Simulation summary

- HfTi₃O₈ (hafnium titanium oxide) (Immm), bismuth substituting for titanium (BiTi) (site 2 of 2), 1 in every 9 substituted: GGA-PBEsol energy of substitution 7.11 eV